r2SCAN gives Bi solute at the Σ9(221)[11̄0] STGB in fcc Cu (solute coverage of one atom per 0.77 nm²) (remark: only its sign was checked against measurements) a change in Griffith work of interfacial separation per solute atom (Rice-Wang, negative if embrittling), solute at the energetically preferred site on either fracture surface of -2.49 eV and a ΔW_sep (solute at its lowest-energy fracture-surface site) of -0.52 J m-2.